First-principles data

Q: What does r²SCAN give for Np2Co2In (space group P4/mbm)?
A: The magnitude of the Np spin magnetic moment with spin-orbit coupling is 3.21 μB, the magnitude of the Co spin magnetic moment with spin-orbit coupling is 1.22 μB and the total spin moment (SOC included) is 5.60 μB per formula unit.

Q: What does r2SCAN+rVV10 give for PuAgFrSe<sub>3</sub> (space group Cmcm, No. 63)?
A: The magnitude of the Pu spin magnetic moment with spin-orbit coupling is 4.07 μB.

Task: estimate the r²SCAN result for Al<sub>4</sub>IrRh<sub>2</sub>Ni (space group R-3m, No. 166).
Answer: magnitude of the Ni spin magnetic moment with spin-orbit coupling 0.51 μB, magnitude of the Rh spin magnetic moment with spin-orbit coupling 0.23 μB and total spin moment (SOC included) 1.09 μB per formula unit

Task: estimate the r²SCAN result for NpNaCs<sub>2</sub>F<sub>6</sub> (space group Fm-3m, No. 225).
Answer: magnitude of the Np spin magnetic moment with spin-orbit coupling 3.29 μB and total spin moment (SOC included) 3.88 μB per formula unit

Q: What does r²SCAN give for Co<sub>4</sub>HfMg (space group F-43m, No. 216)?
A: The magnitude of the Hf spin magnetic moment with spin-orbit coupling is 0.36 μB, the magnitude of the Co spin magnetic moment with spin-orbit coupling is 1.57 μB and the total spin moment (SOC included) is 5.07 μB per formula unit.

Task: estimate the r2SCAN+U result for Sn<sub>3</sub>CoLi<sub>2</sub>O<sub>8</sub> (space group R-3m, No. 166).
Answer: magnitude of the Co spin magnetic moment with spin-orbit coupling 2.62 μB

Task: estimate the r2SCAN+U result for VKFr<sub>2</sub>F<sub>6</sub> (space group R-3m, No. 166).
Answer: magnitude of the V spin magnetic moment with spin-orbit coupling 1.55 μB and total spin moment (SOC included) 2.00 μB per formula unit

Task: estimate the r²SCAN result for Au<sub>5</sub>ZrMg<sub>4</sub> (space group P4/mmm, No. 123).
Answer: magnitude of the Zr spin magnetic moment with spin-orbit coupling 0.46 μB and total spin moment (SOC included) 0.73 μB per formula unit

Task: estimate the r²SCAN result for IrLa<sub>8</sub>Ge<sub>2</sub> (space group C2/m, No. 12).
Answer: magnitude of the La spin magnetic moment with spin-orbit coupling 0.14 μB

Task: estimate the r2SCAN+U result for Li2MnHfO4 (space group I-4m2).
Answer: magnitude of the Mn spin magnetic moment with spin-orbit coupling 4.14 μB

Q: What does r²SCAN give for Al<sub>4</sub>AuGdGe<sub>2</sub> (space group R-3m, No. 166)?
A: The magnitude of the Gd spin magnetic moment with spin-orbit coupling is 7.06 μB and the total spin moment (SOC included) is 7.17 μB per formula unit.

Task: estimate the r²SCAN result for Am<sub>5</sub>YN<sub>6</sub> (space group C2/m, No. 12).
Answer: magnitude of the Am spin magnetic moment with spin-orbit coupling 5.35 μB, magnitude of the N spin magnetic moment with spin-orbit coupling 0.28 μB and total spin moment (SOC included) 29.18 μB per formula unit

Q: What does r2SCAN+rVV10 give for Rb4Pt2AsP (space group Amm2)?
A: The magnitude of the P spin magnetic moment with spin-orbit coupling is 0.14 μB.

Task: estimate the r²SCAN result for AlFeTa (space group Imma, No. 74).
Answer: magnitude of the Fe spin magnetic moment with spin-orbit coupling 2.25 μB

Task: estimate the r2SCAN+rVV10 result for NpOBr4 (space group I4/m).
Answer: magnitude of the Np spin magnetic moment with spin-orbit coupling 1.12 μB

Task: estimate the r²SCAN result for Al<sub>2</sub>FeHf (space group Pnma, No. 62).
Answer: magnitude of the Fe spin magnetic moment with spin-orbit coupling 1.91 μB and total spin moment (SOC included) 0.18 μB per formula unit

Q: What does r²SCAN give for WPuN<sub>3</sub> (space group Ama2, No. 40)?
A: The magnitude of the Pu spin magnetic moment with spin-orbit coupling is 4.07 μB.

Task: estimate the r2SCAN+U+rVV10 result for MnHgSbI<sub>6</sub> (space group P312, No. 149).
Answer: magnitude of the Hg spin magnetic moment with spin-orbit coupling 0.22 μB, magnitude of the Mn spin magnetic moment with spin-orbit coupling 4.58 μB and total spin moment (SOC included) 4.29 μB per formula unit

Q: What does r2SCAN+rVV10 give for EuLiRb<sub>2</sub>I<sub>6</sub> (space group Fm-3m, No. 225)?
A: The magnitude of the Eu spin magnetic moment with spin-orbit coupling is 6.44 μB and the total spin moment (SOC included) is 6.15 μB per formula unit.

Q: What does r2SCAN+U+rVV10 give for MnCs<sub>2</sub>I<sub>2</sub>Cl<sub>2</sub> (space group C2/m, No. 12)?
A: The magnitude of the Mn spin magnetic moment with spin-orbit coupling is 4.36 μB.

Task: estimate the r2SCAN+U result for UCd<sub>2</sub>F<sub>8</sub> (space group I-42m, No. 121).
Answer: magnitude of the U spin magnetic moment with spin-orbit coupling 1.54 μB and total spin moment (SOC included) 1.87 μB per formula unit

Q: What does r²SCAN give for VNiPt2 (space group I4/mmm)?
A: The magnitude of the V spin magnetic moment with spin-orbit coupling is 1.02 μB and the magnitude of the Ni spin magnetic moment with spin-orbit coupling is 0.31 μB.

Q: What does r²SCAN give for Mg2CuTeO6 (space group P1, triclinic)?
A: The magnitude of the Cu spin magnetic moment with spin-orbit coupling is 0.69 μB.

Q: What does r2SCAN+rVV10 give for MnCr4Te8 (space group R-3m)?
A: The magnitude of the Mn spin magnetic moment with spin-orbit coupling is 4.23 μB, the magnitude of the Te spin magnetic moment with spin-orbit coupling is 0.17 μB and the total spin moment (SOC included) is 16.02 μB per formula unit.

Q: What does r²SCAN give for Fe<sub>2</sub>WB (space group Cmcm, No. 63)?
A: The magnitude of the Fe spin magnetic moment with spin-orbit coupling is 2.03 μB.

Q: What does r2SCAN+U give for Sr4Ti3TaO12 (space group Im-3m)?
A: The magnitude of the Ti spin magnetic moment with spin-orbit coupling is 0.21 μB and the total spin moment (SOC included) is 0.95 μB per formula unit.

Task: estimate the r²SCAN result for Ir<sub>2</sub>NpB<sub>2</sub>C (space group I4/mmm, No. 139).
Answer: magnitude of the Np spin magnetic moment with spin-orbit coupling 3.12 μB and total spin moment (SOC included) 3.26 μB per formula unit

Task: estimate the r²SCAN result for Ce(IO3)3 (space group P21/c).
Answer: magnitude of the Ce spin magnetic moment with spin-orbit coupling 0.94 μB and total spin moment (SOC included) 0.99 μB per formula unit

Q: What does r2SCAN+rVV10 give for USc<sub>3</sub>Rb<sub>4</sub>Te<sub>8</sub> (space group R-3m, No. 166)?
A: The magnitude of the U spin magnetic moment with spin-orbit coupling is 2.58 μB and the total spin moment (SOC included) is 2.88 μB per formula unit.

Task: estimate the r2SCAN+rVV10 result for PaCuFrS<sub>3</sub> (space group Cmcm, No. 63).
Answer: magnitude of the Pa spin magnetic moment with spin-orbit coupling 0.83 μB

Q: What does r2SCAN+rVV10 give for Pu<sub>2</sub>CaCl<sub>8</sub> (space group C2/m, No. 12)?
A: The magnitude of the Pu spin magnetic moment with spin-orbit coupling is 4.53 μB.

Task: estimate the r2SCAN+rVV10 result for Fr<sub>4</sub>CmO<sub>4</sub> (space group C2/m, No. 12).
Answer: abs(m<sub>s</sub>) on Cm (SOC) 5.33 μB